## orthorhombic Zr3PtN (#63), neutral vacant Zr site (Va_{Zr}) (15-fold site), 30 atoms/cell
r2SCAN results
remark: doubtful: a label or description may not fit the structure that was computed
mean outward shift of the defect site's first shell of neighbours: 0.184 Å

## BaZrN2, (100) film, about 10 Å thick, with lead in place of the outermost barium
PBEsol results
electron affinity: 2.79 eV

## monoclinic ZrTi2Se6 (#12)
r2SCAN+D3(BJ)-ATM results
formation energy: -1.37 eV/atom

## orthorhombic Ti7VMo4Co4 (#71), near pair
r2SCAN results
shortest distance between the two V atoms: 3.016 Å